Simulation summary

Task: estimate the r²SCAN with HSE06 band edges result for yttrium replacing aluminum in cubic ordered Ga₀.₇₅Al₀.₂₅P (space group P4̄3m) (an ordered alloy, in the growth that favours it most, with chemical potentials relative to the elements of -2.7 eV for Y and -0.44 eV for Al) (remark: not checked against measurements).
Answer: charge-state 0 formation energy (EF at the VB maximum) 2.57 eV and E_form (EF at midgap) 2.57 eV

Task: estimate the HSE06 on r²SCAN geometries result for a Zn atom (bonded to 4 O; 2.96 Å from the defect) at an O vacancy (charge +2; the missing O was bonded to 1 In and 2 Ga; nearest metals Ga at 2.2 Å, In at 2.2 Å, Ga at 2.8 Å, Zn at 3.0 Å and In at 3.1 Å) in amorphous multicomponent oxide with In, Ga and Zn cations in a mole ratio of 2:3:1 (remark: such values missed their lab check; a learned potential made the glass).
Answer: zinc-67 quadrupolar coupling C_Q -11.2 MHz

Task: estimate the r²SCAN ΔSCF on r²SCAN+rVV10 geometries result for a Hf atom (in C11H24HfN3, which has no bond to the surface; bonded to 3 N and 5 C) of reacted HfCp(NMe2)3 (turned into C11H24HfN3 (with H from the slab, with no bond to the surface)) on (111) surface of TiN with a full oxygen overlayer where the next nitrogen layer would lie and hydrogen on every third oxygen atom (coverage 0.62 per nm²) (remark: not checked against measurements; an idealized termination; other products may be lower; a charge-transfer final state, so the main line may lie higher; less sure for a transition metal in a compound).
Answer: core-level Hf 4f7/2 binding-energy shift (relative to Hf bonded to 3 N and 5 C in gaseous HfCp(NMe2)3, after adding the adsorbate-free surface's work function) -0.31 eV and final-state (screening) part of the Hf 4f7/2 shift (relative to Hf bonded to 3 N and 5 C in gaseous HfCp(NMe2)3, after adding the adsorbate-free surface's work function) -2.39 eV

Task: estimate the r²SCAN + transition-state theory with r²SCAN vibrations result for Al_Ir-V_Ir pair in hexagonal Al₃Ir (space group P6₃/mmc) (remark: this method missed its lab check on diffusion in compounds; its lowest form is Al vacancy plus 2 × Al on Ir's site; a lower path may exist; may depend on the cell's size; may not be converged with the cell's size; the crystal distorts easily, so it may depend on the cell; an unusually large prefactor, for which the harmonic approximation is untested).
Answer: lg D of the defect itself, ⊥ c, 300 °C, D in cm² s⁻¹ -34.9

Q: What does r2SCAN give for an interstitial nitrogen atom in monoclinic zirconium(IV) oxide (net spin 0 μB at charge +3 and 1 μB at charge +2)?
A: The ΔQ (+3/+2) is 1.92 amu^½ Å and the largest atom displacement on changing charge state, +3/+2 is 0.15 Å.

Task: estimate the r²SCAN with HSE06 band edges result for Nb on Ga's site in GaAl7N8 (space group Cm) (an ordered alloy).
Answer: maximum stable charge state 2 e and lowest stable charge state q -1 e

Q: What does r²SCAN ΔSCF on r²SCAN+rVV10 geometries give for a Si atom (in H2ISi; bonded to 2 H and I, and to N of the surface) of reacted SiH2I2 (split into H2ISi (on N) and I (with no bond to the surface)) on Si(100)-2×1 surface saturated with H–Si–Si–NH₂ dimers, all oriented the same way within a row (coverage 0.85 per nm²) (remark: its lab check passed, but had no case like this; other products may be lower)?
A: The Si 2p3/2 BE (vs. E_vac of the adsorbate-free surface, one-point calibration to experiment) is 106.35 eV, the ΔEB(Si 2p3/2) relative to the substrate line is 3.10 eV, the initial-state component of the Si 2p3/2 binding energy shift with respect to the substrate line is 1.79 eV and the core-hole screening contribution to the Si 2p3/2 BE shift relative to the substrate signal is 1.31 eV.

Q: What does RPBE//rev-vdW-DF2 give for Al(CH₃)₂Cl* on Al/Rh-terminated RhAl(110) with Rh* preadsorbed at 15.8 nm⁻² (1.01 nm² cell) (remark: the same calculation in rev-vdW-DF2 missed its lab check on clean surfaces; an adsorbed state may be short-lived; it may split as it lands)?
A: The Ead (negative = bound) is -1.06 eV and the adsorption energy difference from the bare surface (positive if weaker) is -0.51 eV.

Q: What does PBEsol give for Ge on Sn's site next to a vacancy of Sn in rutile SnO2 (space group P42/mnm) (in the lowest form on its migration path) (remark: depends on the cell's size; a rival form or path lies close; not checked against measurements)?
A: The lowest eigenvalue of the elastic dipole tensor in charge state -4, with the Fermi level at the VBM (positive for lattice expansion) is 1.4 eV, the intermediate principal value of the elastic dipole tensor (positive = expansive) for charge state -4, Fermi level at the VBM is 1.8 eV and the largest principal elastic dipole component, q = -4, Fermi level referenced to and set at the VBM (positive sign for lattice dilation) is 3.2 eV.

Task: estimate the HSE06 ΔSCF on r²SCAN+rVV10 geometries result for a surface O atom (bonded to 2 Hf, and to O of the adsorbate; accepting an H bond from O; 0.2 Å below the adsorbate-free surface's top heavy atom) beside adsorbed atomic O on surface-hydroxylated m-HfO₂(001) (7.6 OH_br/nm²) (coverage 0.95 per nm²) (remark: its lab check passed, but had no case like this).
Answer: O 1s BE (vs. E_vac of the adsorbate-free surface, one-point calibration to experiment) 537.32 eV and ΔEB(O 1s) relative to the substrate line 2.00 eV

Q: What does rev-vdW-DF2 give for the surface reaction HCOOH* → CHOH* + O* over Ir(111) at a Me-amd coverage of 2.5 per nm² (1.61 nm² cell, Me-amd: N,N'-dimethylacetamidinate) (remark: not checked against measurements)?
A: The reaction energy at infinite separation of the adsorbed species is 0.41 eV.

Q: What does ωB97X-D3(BJ) give for the gas-phase oxidative addition IrCl3 + H2O → IrH(OH)Cl3?
A: The distance in the product between the formerly bonded O and H atoms is 2.52 Å, the O-H Mayer BO (cleaved bond, product) is 0.02, the length of the new iridium–oxygen bond in the reaction product is 1.88 Å, the Ir–O Mayer bond order in the product (new bond) is 1.08, the length of the new iridium–hydrogen bond in the reaction product is 1.53 Å and the Ir–H Mayer bond order in the product (new bond) is 0.93.

Task: estimate the r²SCAN + T-matrix result for selenium replacing oxygen in rhombohedral IGZO (space group R3m) (ordered model, (1 Ga + 3 Zn)-coordinated O site, neutral) (remark: not checked against measurements; the real, disordered material conducts heat much less well).
Answer: lowest resonance frequency in phonon scattering from the phase shifts, including broad resonances 2.2 THz

Q: What does ωB97X-D3(BJ) give for the reactant complex of the gas-phase reaction Hf(CH3O)(MeCp)2(CH3) + HOSiH2OSiH2OH → Hf(OSiH2OSiH2OH)(MeCp)2(CH3) + CH3OH (singlet; path: proton relay through the neighboring OH; second reactant: a molecular model of a pair of neighbouring silanols; surface modeled: silica)?
A: The Hf–O distance (bond broken in the reaction) is 2.02 Å, the Mayer bond index of the Hf-O bond that the reaction cleaves is 0.70, the H-O distance (shorter bond that the reaction breaks) is 0.97 Å, the H-O Mayer bond order (shorter bond that the reaction breaks) is 0.85, the H-O distance (longer bond that the reaction breaks) is 0.98 Å and the H-O Mayer bond order (longer bond that the reaction breaks) is 0.86.

Task: estimate the PBEsol result for the band of the symmetric N-H stretch of hydrogen-bonded NH2 bonded to Si (one mode per cell) at the reacting site before the step N-H* + Hf(NMe2)4 → N-Hf(NMe2)3* + HNMe2 on amorphous Si₃N₄ at surface coverages of 4.3 nm⁻² for NH₂ and 4.3 nm⁻² for NH (1.2 nm² cell) (remark: such values missed their lab check in r2SCAN+rVV10; one small patch, and a learned potential made the glass).
Answer: harmonic wavenumber 3375 1/cm

Q: What does r2SCAN give for Hᵢ diffusion in cubic cobalt disilicide (space group Fm3̄m) (at the highest saddle for diffusion in three dimensions, H next to 2 Co and 2 Si)?
A: The Bader charge on H is -0.64 e and the H Bader volume is 4.5 Å3.

Task: estimate the r²SCAN with a full core hole result for an O atom (neighbours Ga at 1.81 Å (which has 4 O), Zn at 1.93 Å (4 O), Ga at 1.93 Å (5 O); 3.43 Å from the defect) at an O vacancy (charge +2; the missing O was bonded to 2 Ga and 1 Zn; nearest metals Ga at 1.9 Å, Ga at 2.0 Å, Zn at 2.0 Å, Zn at 3.2 Å and Ga at 3.3 Å) in amorphous oxide of Ga and Zn in the atomic ratio 2:1 (1 eV broadening, energy scale calibrated to ZnO's measured peak) (remark: not checked against measurements; a learned potential made the glass; includes a lasting rearrangement of the glass).
Answer: O K-edge σ_abs at peak 1 of 4 1.09 Mb, O K-edge absorption cross section at the 2nd of 4 peaks 0.88 Mb, oxygen K-edge X-ray absorption cross section at peak 3 of 4 0.64 Mb and O K-edge XAS peak cross-section (peak 4 of 4) 0.41 Mb

Task: estimate the PBEsol (partly with r²SCAN force constants) + T-matrix result for antimony replacing aluminum in alpha-aluminum(III) oxide (space group R3̄c) (charge +2) (remark: not checked against measurements; the defect's scattering is probably a little low; a charged defect's resonance can depend on the cell's size).
Answer: lowest resonance frequency in phonon scattering from the phase shifts, including broad resonances 5.1 THz

Task: estimate the PBEsol ΔSCF on r²SCAN+rVV10 geometries result for a surface Ti atom (bonded to H and 9 Ti, and to 2 O of the adsorbate; 0.1 Å above the adsorbate-free surface's top heavy atom) beside reacted hexafluoroacetylacetone (enol) (split into C5HF4O2 (on Ti), 2 × F (on Ti) and H (on Ti)) on clean Ti(0001) (coverage 0.84 per nm²) (remark: its lab check passed, but had no case like this; other products may be lower).
Answer: Ti 2p3/2 binding energy (referenced to the Fermi level, calibrated to one measured line) 454.05 eV and ΔEB(Ti 2p3/2) relative to the substrate line 0.32 eV

Task: estimate the r2SCAN result for an O atom (bonded to 3 Ga; 2.69 Å from the defect) (the lower in coupling of 2 such) at an O vacancy holding one H (charge +1; as H on metal; the missing O was bonded to 3 Ga; nearest metals Ga at 2.0 Å, Ga at 2.0 Å, Ga at 2.2 Å, Ga at 3.1 Å and Ga at 3.3 Å) in amorphous Ga₂O₃ (remark: such values missed their lab check; a learned potential made the glass).
Answer: nuclear quadrupole coupling constant C_Q of ¹⁷O 6.07 MHz and quadrupolar asymmetry 0.56

Q: What does r2SCAN give for Hf₀.₅Zr₀.₅O₂:(Al,Mo) in the polar Pca2₁ phase, on 12.5% and 6.25% of cation sites respectively (stress-free, one quasi-random Hf13Zr13Al4Mo2O64 cell) (remark: not checked against measurements; uncertain, as one strain is very soft)?
A: The bulk modulus K (VRH) is 125 GPa and the shear modulus G (VRH) is 63 GPa.

Task: estimate the HISS result for Hf replacing Zn near the interface of an amorphous HfO₂ layer on amorphous InGaZn₄O₇ (4.1 Å into the amorphous InGaZn4O7 from interface 1, at a site bonded to 4 O, Fermi level at the VBM of amorphous InGaZn4O7, against hcp Hf and hcp Zn) (remark: one site in one model; a hybrid's energy for a metal is a doubtful reference; not checked against measurements).
Answer: formation energy (q = +2) -10.87 eV

Task: estimate the harmonic transition-state theory on rev-vdW-DF2 result for HfCl* + H* -> Hf* + HCl* on HfN(100) (Hf/N termination) (remark: this method missed its lab check on barriers; freeing the products takes more than this barrier; a lower minimum lies just before the saddle; only an estimate, as no saddle converged; a reactant or product has no intact minimum).
Answer: log10 of the forward reaction rate per site in s⁻¹ at unit coverages and 200 °C -19.8, log10 of the forward reaction rate per site in s⁻¹ at unit coverages and 300 °C -13.7 and log10 of the forward reaction rate per site in s⁻¹ at unit coverages and 400 °C -9.4

Task: estimate the RPBE on r²SCAN geometries result for dissolved Rh in Al (space group Fm-3m) (remark: the same calculation in r2SCAN missed its lab check on differences between solutes).
Answer: Q_vac (equilibrium, from the most stable site) 1.86 eV

Task: estimate the HSE06-D3(BJ)//r²SCAN+rVV10 with a ωB97M-V cluster correction result for the etch step (*O)2SiF2 + HF(g) → (*O)SiF3 + *OH (HF breaking the Si-O back bond; once the site has reacted with 1 HF) on α-cristobalite SiO₂(101) with 4.9 × 10¹⁴ NH₂ cm⁻² (1.63 nm² cell) (remark: not checked against measurements; the surface is metastable, as it has a lower form).
Answer: adsorption energy of the pre-reaction complex (negative if exothermic) -0.60 eV and reaction energy from separated reactants to product -0.10 eV

Q: What does r2SCAN give for Zn at the Σ19 (116)[1-10] symmetric tilt grain boundary in bcc Mo (substituting for Mo, 1.63 solute atoms per nm²)?
A: The nearest-neighbour Zn–Mo spacing (minimum) is 2.58 Å, the net atomic charge of the Zn solute from Bader analysis is -0.46 e and the grain boundary expansion relative to the clean boundary, measured along the boundary normal is -0.11 Å.

Task: estimate the LAK on r²SCAN geometries result for an O atom (bonded to 4 Zn; 3.59 Å from the defect) at interstitial H (charge +1; as a hydroxyl; nearest metals Zn at 2.4 Å, Zn at 2.6 Å, Zn at 2.6 Å, Zn at 2.8 Å and Zn at 2.9 Å) in amorphous In-Zn oxide (In:Zn = 1:5) (remark: such values missed their lab check; a learned potential made the glass; includes a lasting rearrangement of the glass).
Answer: nuclear quadrupole coupling constant C_Q of ¹⁷O -1.93 MHz

Q: What does optB88-vdW on rev-vdW-DF2 geometries give for an ordered monolayer of the alkyne C10H18 (R-C≡CH → RCC* + ½ H2, R = octyl) on bare RuAl(110) surface (3.99 molecules per nm², 1 per cell) (remark: this kind of calculation missed its lab check; r2SCAN+rVV10's magnetism here may be an artefact; such changes were mostly too negative; noisy by about 0.05 eV)?
A: The work function shift relative to the uncoated surface is -0.71 eV.

Q: What does HSE06 give for F on O's site next to P on Si's site in ZrSiO4 (space group I41/amd) (charge -1, spin 1/2, about C1 symmetry, nucleus: Si with 4 O at 1.60 to 1.63 Å, 3.65 Å from the atom with the most spin) (remark: this charge is never the stable one; the isotropic part lacks core polarization)?
A: The ²⁹Si a_iso is -10.2 MHz and the axial spin-dipolar term b of the ²⁹Si A-tensor (A∥ = a_iso + 2b) is -0.55 MHz.

Task: estimate the PBEsol result for layered hexagonal (held flat) AlN with Li on 8.33% of the cation sites and V on 8.33% of the cation sites (stress-free, one quasi-random Al40Li4V4N48 cell) (remark: not checked against measurements; a structure has almost no gap, so the k-mesh may be too coarse).
Answer: ΔE vs. wurtzite (B4) 42.9 meV per formula unit

Task: estimate the r²SCAN+rVV10//rev-vdW-DF2 result for MoBr₄(ads) → MoBr₃(ads) + Br(ads) on tetragonal MoSi₂(112) (Si termination, Br precoverage 6.5 nm⁻²) (1.24 nm² cell) (remark: the same calculation in rev-vdW-DF2 missed its lab check on clean surfaces' barriers; the layer has a lower arrangement that the search missed; the saddle has no imaginary mode on a rigid slab; the surface itself rearranges; the layer rearranges into a higher form than its reference, and a lower one may exist; getting through the layer probably has a higher barrier).
Answer: transition-state energy relative to the gas-phase reactant 1.49 eV

Q: What does r²SCAN ΔSCF on r²SCAN+rVV10 geometries give for a surface Zn atom (bonded to H and 2 O; 0.3 Å above the adsorbate-free surface's top heavy atom) beside reacted Si2H6 (split into H4Si2 (on O and Zn) and 2 × H (on Zn)) on clean wurtzite ZnO(101̄0) (coverage 0.75 per nm²) (remark: its lab check passed, but had no case like this; its calibration, in a metal, may not carry over; other products may be lower)?
A: The Zn 2p3/2 BE (vs. E_vac of the adsorbate-free surface, one-point calibration to experiment) is 1026.56 eV.